According to DFT-r2SCAN, Au3Sn2Ge in Cmc21 has a mean Bader charge (Au) of -0.65 e, a mean Bader charge (Sn) of 0.73 e and a mean Bader charge (Ge) of 0.51 e.

According to DFT-r2SCAN, Y6C2Se2S in C2/m has a shear modulus of 59.3 GPa, a Young's modulus of 145 GPa, a Poisson ratio of 0.22, a density of 5.11 g/cm³, a hydrostatic bulk modulus of 86.2 GPa and a universal anisotropy index of 0.30.

According to DFT-r2SCAN, intermetallic MgHfZn2 in P4/mmm has a volume of 17 Å³/atom.

At the DFT-r2SCAN level, Ir-193 Mossbauer data on intermetallic Sc3IrPd2 in P4/mmm shows an isomer shift against Ir metal (Ir) of 1.31 mm/s.

At the DFT-HSE06 level, Mn2IrBr8 (manganese iridium bromide) in C2/m shows a sizes of the largest moments within atomic spheres (Mn) of 4.48 μB and a sizes of the largest moments within atomic spheres (Ir) of 0.50 μB.

According to r2SCAN+U, Zn2TaMoO6 (zinc tantalum molybdenum oxide) in P2_1/m has an electron density of states mass of 1.6 m_e, an effective density of conduction states at 300 K of 5.1e+19 per cm³, a distance to the next conduction band of its spin of 0.01 eV, a hole mass of 6.2 m_e, a hole density of states mass of 13 m_e and an effective density of valence states at 300 K of 1.2e+21 per cm³.

At the DFT-HSE06 level, Rb2K4Co2O5 (rubidium potassium cobalt oxide) in P4_2/mnm shows a theoretical least direct gap of 2.86 eV.

According to DFT-r2SCAN, intermetallic Ca4AgZn3 in R-3m has a reflectance (450 nm) of 48 %, a reflectance (550 nm) of 45 %, a reflectance (633 nm) of 51 % and a reflectance (650 nm) of 60 %.

At the DFT-r2SCAN level, intermetallic LaYNi4Sn2 in P-6m2 shows a width of hyperbolic range of 0.00 eV and a mean interband ε2 from 800 to 2500 nm of 18.

According to r2SCAN+U, BaV2SbO8 in P-3 has a bulk over shear modulus of 1.24, a longitudinal sound speed of 3.76 km/s, a transverse sound speed of 2.35 km/s, a mean sound speed of 2.59 km/s, a Debye temperature of 309 K and a minimum lattice thermal conductivity of 0.76 W/(m K).

At the r2SCAN+rVV10 level, MnFeTe4 (manganese iron telluride) in C2/m shows a net magnetic moment of 0.5 μB/atom.

At the DFT-r2SCAN level, intermetallic BaZnGa2Sn in Imm2 shows an interband ε2 (0.5 eV) of 97, an interband ε2 (0.75 eV) of 49, an interband ε2 (1 eV) of 27, an interband ε2 (1.25 eV) of 24, an interband ε2 (1.5 eV) of 24 and an interband ε2 (2 eV) of 23.

At the DFT-r2SCAN level, YSc2Cu9 in R-3m shows a permittivity at 633 nm (ε1) of -9.0 and a permittivity at 633 nm (ε2) of 11.

According to DFT-r2SCAN, TiNiAs (titanium nickel arsenide) in Pnma has an interband ε2 (3 eV) of 14 and an interband ε2 (5 eV) of 8.8.

According to DFT-r2SCAN, intermetallic Sr3Mg2Al7 in R-3m has an electrons per atom (filled shells, Al 3p) of 2.7 and a band centre from the Fermi level (filled shells, Al 3p) of -2.60 eV.

According to DFT-r2SCAN, intermetallic V5Mo4Au in P4/mmm has a colour CIELAB (L*) of 82, a colour CIELAB (a*) of 0.00, a colour CIELAB (b*) of 3 and a colour CIELAB (C*) of 3.

At the DFT-r2SCAN level, intermetallic TaNb6Rh in Amm2 shows a field gradient Vzz (Ta) of 1.80 ×10²¹ V/m², a field gradient's asymmetry (Ta) of 0.98, a quadrupole coupling size (Ta) of 138 MHz, a highest NQR line (Ta) of 26.5 MHz, a field gradient Vzz (Rh) of 9.17 ×10²¹ V/m² and a field gradient's asymmetry (Rh) of 0.00.

At the DFT-r2SCAN level, hafnium oxysulfide in P4/nmm shows an electron density of states mass of 0.42 m_e, an effective density of conduction states at 300 K of 6.9e+18 per cm³, a distance to the next conduction band of 1.10 eV, a hole mass of 0.67 m_e, a hole density of states mass of 1.2 m_e and an effective density of valence states at 300 K of 3.4e+19 per cm³.

At the r2SCAN+U level, Li2PbNpBr8 (lithium lead neptunium bromide) in P-1 shows a theoretical band gap of 1.6 eV.

According to DFT-r2SCAN, Nb2Co3Ge (niobium cobalt germanide) in P6_3/mmc has a states at the Fermi level per eV per atom of its element (Nb 4d) of 0.73, a states at the Fermi level per eV per atom of its element (Co 3d) of 0.61, a states at the Fermi level per eV per atom of its element (Ge 4s) of 0.009 and a states at the Fermi level per eV per atom of its element (Ge 4p) of 0.13.

At the DFT-r2SCAN level, Cs2Pa3IrO12 (cesium protactinium iridium oxide) in C2/m shows a hole mass (along a) of 6.0 m_e and a hole mass (along b) of 8.7 m_e.

According to DFT-r2SCAN, intermetallic NiRuAl2 in P4/mmm has a permittivity at 633 nm (ε1) of -3.2 and a permittivity at 633 nm (ε2) of 13.

According to r2SCAN+U, NaCeSn2Br8 in P2/m has a site moments (Ce) of 1.01 μB.

According to DFT-r2SCAN, half-Heusler ZrIrSb has a volume of 21 Å³/atom.